DFT results

Formula & Functional & Remark & Result \\
\hline
step in which adsorbed CH$_3$C(O)CH$_2$O and adsorbed O react to give adsorbed CH$_2$C(O)CH$_2$O and adsorbed OH on Cu(111) & harmonic transition-state theory on rev-vdW-DF2 & this method missed its lab check on barriers & log10 of the forward rate constant in s⁻¹ (200 °C, per site at unit coverages) 9.2; log10 of the forward rate constant in s⁻¹ (300 °C, per site at unit coverages) 9.6; log10 of the forward rate constant in s⁻¹ (400 °C, per site at unit coverages) 9.9; log10 of the backward rate constant in s⁻¹ (300 °C, per site at unit coverages) 9.6 \\
Ir(cyclo[CH2CHCHCHCHCH])(MeCp) adsorbed on Ir(211) & rev-vdW-DF2 & a pose with a barely broken bond is lower; some starts fell apart, so it may be short-lived & shortest bond from adsorbate Ir to surface Ir 2.60 Å; shortest bond from adsorbate C to surface Ir 2.14 Å; longest C-C bond length within the adsorbate 1.54 Å; longest Ir-C bond length within the adsorbate 2.26 Å \\